First-principles data

crystal & system & theory & calculated minimum direct band gap [eV] & expt. \\
\hline
Si & (001) surface plane, 21.8 Å film, hydrogen-capped & HSE06@PBE & 1.397 & bulk Si (crystalline silicon, Fd-3m): smallest direct gap = 3.35 eV (E0' transition) \\